Calculated properties

Q: What does GGA-PBEsol give for ordered Al0.25In0.25Ga0.5Sb0.25As0.75 (Pm)?
A: The mean distance from Sb to its 4 nearest neighbours is 2.634 Å and the mean distance from As to its 4 nearest neighbours is 2.522 Å.

Q: What does GGA-PBEsol give for a neutral Ti vacancy in FeB-type TiSi (Pnma) (32-atom cell, Si-rich)?
A: The defect formation energy is 1.80 eV.

Q: What does PBE+D3(BJ) give for HfSeTe (P3m1)?
A: The lattice constant a is 3.792 Å, the lattice constant c is 6.374 Å, the density is 8.054 g/cm³, the mean distance to the nearest neighbour is 2.732 Å and the mean spacing of the layers is 6.374 Å.

Task: estimate the LDA result for marcasite-type FeSe2 (Pnnm).
Answer: calculated band gap 0.28 eV
Measurements on FeSe2 (Pnnm) find a band gap of 0.9 eV.

Task: estimate the GGA-PBEsol result for the (11-20) facet of O3-type NaCrS2 (5.3 Å thick film).
Answer: net moment 0.50 μB per atom

Task: estimate the GGA-PBEsol result for B substituting for C (B_C) (next to 6 V) in V3WC4 (Pm-3m) (dopant: B, 6.25%).
Answer: lattice constant a 4.197 Å, mean distance from the doped site to its 6 nearest neighbours 2.165 Å and change in volume per atom 0.495 %

Task: estimate the r²SCAN result for MgZn4CdO6 (P3m1) (remark: doubtful: it includes the strain energy of another functional's geometry).
Answer: energy of formation -1.73 eV per atom

Q: What does GGA-PBEsol give for K8SnPbI12 (P2/m)?
A: The volume is 40.4 Å³ per atom.

Task: estimate the GGA-PBE result for CaCu5-type LaNi5.
Answer: density of states within about 0.4 eV of the Fermi level 1.031 states/eV per atom, spin polarisation near the Fermi level -34.58 % and largest spin moment on one atom 0.341 μB

Task: estimate the vdW-DF-C09 result for the (100) surface of Ti2Cu (I4/mmm) (7.2 Å film) (remark: doubtful: it includes the strain energy of another functional's geometry).
Answer: surface energy 2.73 J/m²

Q: What does GGA-PBE give for Ti2MnBe (Fm-3m)?
A: The calculated band gap is 0.00 eV.

Q: What does GGA-PBE give for ordered Sn0.5Si0.25Ge0.25O2 (P1) (remark: doubtful: it includes the strain energy of another functional's geometry)?
A: The energy of mixing from SnSiO4 and SnGeO4 in the C2 structure is 6.522 meV/atom.

Q: What does GGA-PBEsol give for ordered Sc0.5In0.5N (P4/mmm)?
A: The volume is 11.9 Å³ per atom.

Q: What does GGA-PBE give for the (110) facet of NaI (Fm-3m) (6.8 Å thick film)?
A: The ionization potential is 5.32 eV.
Experiment gives NaI (Fm-3m) an ionisation energy of 7.3 eV (photoemission threshold).

Task: estimate the PW91 result for neutral antisite Ga on the As sublattice (Ga_As) (site 4 of 4) in In3Ga3As4Sb2 (P1) (24-site supercell, all Δμ = 0 relative to the elemental phases) (remark: doubtful: it includes the strain energy of another functional's geometry).
Answer: defect formation energy 1.66 eV

Q: What does LDA give for a nanosheet of α-SnO (P4/nmm) (1L)?
A: The electron affinity is 2.78 eV.
As measured, SnO (P4/nmm) has an electron affinity of 3.8 eV (printed film about 4 nm thick, UPS).

Task: estimate the optB88-vdW result for Ca2Ti2MnO8 (C2/m).
Answer: net moment 0.23 μB per atom

Q: What does GGA-PBEsol give for a neutral vacancy on the Cs sublattice (V_Cs) in Cs2HgGeCl6 (Amm2) (30-atom simulation cell)?
A: The mean outward shift of the defect site's first shell of neighbours is 0.076 Å and the largest shift of a host atom is 0.121 Å.

Task: estimate the GGA-PBE result for the (001) surface of Pd (Fm-3m) (7.9 Å film).
Answer: mean distance to the nearest neighbour 2.770 Å, distance between the film's outermost nuclei 5.844 Å and shortest distance between two atoms 2.770 Å

Task: estimate the GGA-PBE result for the (110) facet of Ni3Sn2Sb2 (C2/m) (7.7 Å thick film).
Answer: density of states within about 0.2 eV of the Fermi level 0.601 states/eV per atom

Q: What does GGA-PBE give for BaSrTiRuO6 (P4mm)?
A: The energy of formation is -2.46 eV per atom.

Task: estimate the PBE+D3(BJ) result for In4GaP5 (R3m).
Answer: mean electron mass 0.04 electron masses

Task: estimate the HSE06@PBE result for Li3NbS4 (P-43m).
Answer: calculated widest gap near the Fermi level 4.057 eV and calculated gap between filled and empty levels 4.057 eV

Q: What does LDA give for the (11-20) facet of rhombohedral Bi (6.9 Å thick film)?
A: The electron affinity is 4.54 eV.